With HSE06-D3(BJ)//r2SCAN+rVV10 with a CCSD(T) cluster correction, we obtain for the etch step (*Si)3SiCl + MeOH(g) → (*Si)3Si(OCH3) + HCl(g) (MeOH replacing Cl) on Si(111), with one Cl on each top Si atom (1.15 nm² cell) (remark: not checked against measurements) a ΔE$_{ads}$ prior to reaction (< 0 when bound) of -0.18 eV, a reaction energy ΔE$_r$ (free reactants → free products) of 0.03 eV, an energy of the adsorbed products relative to the separated reactants of -0.14 eV and a desorption energy of the gas-phase product of 0.17 eV.

With ωB97M-V//r2SCAN+rVV10, we obtain for the reaction O-WF5* + AlHMe2 → O-WHF4* + AlMe2F (ligand swap with a co-reactant; following O-H* + WF6 → O-WF5* + HF; the grafted W is bonded to one O of the surface) on α-cristobalite SiO$_2$(101) with 4.9 single Si-OH groups per nm² (1.63 nm² simulation cell) (remark: not checked against measurements) an adsorption energy of the reactant before it reacts (negative values mean binding) of -1.31 eV, a net reaction energy including product desorption, from separated reactants to separated products of -0.44 eV, a reaction energy from separated reactants to separated products, best site found of -0.57 eV, a reaction energy ΔE, separated reactants → adsorbed products (before desorption) of -2.03 eV and an E$_{des}$ of the gaseous product of 1.59 eV.